Calculated properties

crystal, symmetry, system, method, remark, result
oxidation of the Ge–Ge bond in the germanium cluster model Ge(GeH3)2(OH)–GeH3 by peracetic acid in aqueous solution, -, "one-step oxidation, [etchant] = 1 M, 3 extra explicit H2O", ωB97M-V/SMD//B3LYP-D4, "this method missed its lab check; probably too high, as this functional overestimates saddles with a long O-O bond", "electronic energy of the transition state relative to the separated reactants (3 Ge-O bonds form, Ge-Ge breaks and O-O breaks) 73.8 kJ/mol"
the reaction CO2* → CO* + O* on Ir(111) precovered with 5.8 CO per nm², -, 1.03 nm² cell, harmonic transition-state theory on optB88-vdW//rev-vdW-DF2, the same calculation in rev-vdW-DF2 missed its lab check on clean surfaces' barriers, "log10(k1/s⁻¹), forward step, T = 200 °C 2.7; log10(k1/s⁻¹), forward step, T = 300 °C 4.1; log10(k1/s⁻¹), forward step, T = 400 °C 5.0; log10 of the reverse rate constant in s⁻¹ at 300 °C, per site at unit coverages 2.1; base-10 logarithm of the reaction probability per incident gas molecule at 300 °C, if not blocked by the layer -7.5"
amorphous TiO2 with 4.1 OH per nm², -, "reaction O-H* + HfCl4 → O-HfCl3* + HCl at a full inhibitor layer of 3-hexyne (bound by hexyne + H* → C6H11*; 2.7 per nm²), less one molecule per cell,, 1.46 nm² cell, gas at 10 Pa", transition-state theory on rev-vdW-DF2//r2SCAN+rVV10, not checked against measurements; an unconfirmed saddle; one patch of a glass that a learned potential made; with estimated vibrations, "Arrhenius activation energy at 250 °C, relative to the adsorbed state 0.84 eV; decadic logarithm of the rate coefficient in s⁻¹ for reaction out of the adsorbed state at 250 °C 5.1; decadic logarithm of the reaction probability per incident molecule at 250 °C 0.0"
amorphous InGaZnO4 of low density (5.53 g/cm³), -, "O atom (bonded to 1 Ga and 3 Zn; 3.64 Å from the defect) at an O vacancy holding one H (charge +1; as H on metal; the missing O was bonded to 1 Ga and 2 Zn; nearest metals Zn at 2.1 Å, Ga at 2.2 Å, Zn at 2.5 Å, Zn at 3.3 Å and Ga at 3.8 Å)", r2SCAN, "not checked against measurements; a learned potential made the glass; includes a lasting rearrangement of the glass; without the cell's charged background, about 0.2 eV higher per unit of positive charge; with the core hole its sign may differ", "initial-state oxygen 1s core-electron binding energy minus its mean value in the film without defects 0.48 eV; O 1s BE shift (initial state only, same atom, defective minus pristine) -0.01 eV"
"bare NiSi(010), in the setting Pnma, whose b is the shortest axis", -, "surface Si atom (bonded to 4 Ni and Si, and to O of the adsorbate; 0.2 Å above the adsorbate-free surface's top heavy atom; one of 2 alike) beside reacted H2O2 (split into 2 × OH (on Si)), coverage 0.89 per nm²", r2SCAN on r2SCAN+rVV10 geometries, "the thin slab distorts; the surface is metastable, as it has a lower form; other products may be lower", "Si Bader charge (ground state) 1.13 e; final-state partial charge on Si from Bader analysis, including the charge of the core hole 0.47 e; initial-state ΔBE(Si 2p3/2) range across like atoms (max − min) 0.14 eV"
F on O's site in amorphous Ga-Zn oxide (Ga:Zn = 1:2), -, "at an O site originally bonded to Ga at 1.83 Å, Ga at 1.85 Å, Zn at 1.99 Å", HSE06 (relaxed in HSE06), a learned potential made the glass; not checked against measurements; one site in one model, "reaction energy for filling the oxygen vacancy with ½F2 (charge state 0 → +1, Fermi level at the CBM, negative if favorable) -3.80 eV; reaction energy for filling the oxygen vacancy with ½F2 (charge state +2 → +1, Fermi level at the CBM, negative if favorable) -5.41 eV"
F-43m GaAs containing 6.9×10²⁰ cm⁻³ of Bi_As defects (3.12% of As sites), -, "without spin-orbit coupling, periodic arrangement of neutral dopant atoms, undoped bulk r2SCAN cell dimensions", r2SCAN, not checked against measurements, Ec(L) − E_CBM in the undoped host 0.409 eV; dopant-induced change in the L-valley offset from the conduction band edge 0.001 eV
Si–Si bond breaking by F⁻ attack on SiH2(OH)-SiF3 in water (cluster model for Si), -, "extra explicit waters: 3, etchant: 1 M, mechanism: associative", DLPNO-CCSD(T)/CBS//B3LYP-D4 plus ωB97M-V/SMD solvation, this method missed its lab check, "ΔG(separated reactants → reactant complex) at 25 °C 21.9 kJ mol⁻¹; activation free energy from the separated reactants to the first transition state (Si–F bond formation) at 25 °C 36.5 kJ mol⁻¹; free-energy difference at 25 °C (first intermediate, an adduct, minus separated reactants) 4.1 kJ mol⁻¹; ΔG(TS2, Si–Si cleavage) vs. separated reactants at 25 °C 15.1 kJ mol⁻¹; relative Gibbs energy ΔG of INT2 (bond cleaved, incoming group bound to the central atom, 25 °C, separated reactants as zero) 4.5 kJ mol⁻¹; relative free energy ΔG of the bond-cleaved intermediate Int3 bearing a new group on the centre at 25 °C (separated reactants taken as zero) 13.3 kJ mol⁻¹"
Sc + Cs system (two neutral atoms in free space), -, "lowest-energy electronic solution found, vs. two non-interacting atoms", scalar-relativistic Hartree-Fock, not checked against measurements, interaction potential at an internuclear distance of 2 Å 8.463 eV; interaction potential at an internuclear distance of 2.2 Å 5.043 eV; interaction potential at an internuclear distance of 2.4 Å 3.237 eV; interaction potential at an internuclear distance of 2.6 Å 2.171 eV; interaction potential at an internuclear distance of 2.8 Å 1.508 eV; interaction potential at an internuclear distance of 3 Å 1.061 eV
AlF2I_ads → AlF2_ads + I_ads on aluminum-terminated Al3Ta(110), -, -, RPBE//rev-vdW-DF2, this method puts whole depositions too far uphill, energy of reaction with all species adsorbed separately 0.41 eV
a-HfO2 (6.7 OH/nm²), -, "reaction O-H* + HfCl4 → O-HfCl3* + HCl at a full inhibitor layer of (dimethylamino)trimethylsilane (bound by SiMe3(NMe2) + H* → SiC3H9* + C2H7N; 2.5 per nm²), less one molecule per cell,, lateral cell area 1.19 nm², under 10 Pa of gas", transition-state theory on r2SCAN+rVV10, "not checked against measurements; from a constrained structure, not a true saddle; one patch of a glass that a learned potential made; other bonds change too; the products lie above the transition state; with estimated vibrations", "log10 of the net turnover frequency in s⁻¹ at 150 °C, neglecting competing reactions -4.1; log10 of the net turnover frequency in s⁻¹ at 250 °C, neglecting competing reactions -0.8; log10 of the net turnover frequency in s⁻¹ at 350 °C, neglecting competing reactions 1.5"
zinc-blende GaSb, "F-43m, no. 216", "Ge atom occupying a Sb lattice site (Ge_Sb), Δμi = 0 for all elements, relative to the elemental phases", rev-vdW-DF2 with HSE06 band edges, an unsure finite-size correction; not checked against measurements, defect formation energy at mid-gap 0.08 eV; equilibrium charge state for a mid-gap Fermi level -1 e